DFT results

- InGaZnO4 (amorphous, low density, 5.53 g/cm³), O atom (bonded to 3 Ga; 3.15 Å from the defect) at an O vacancy holding one H (charge +1; as H on metal; the missing O was bonded to 3 Ga and 1 Zn; nearest metals Ga at 2.1 Å, Zn at 2.2 Å, Ga at 2.4 Å, Ga at 2.5 Å and Ga at 3.1 Å): LAK on r²SCAN geometries (remark: such values missed their lab check; a learned potential made the glass; the structure isn't a minimum in HSE06) ¹⁷O NMR quadrupolar coupling parameter C_Q 5.13 MHz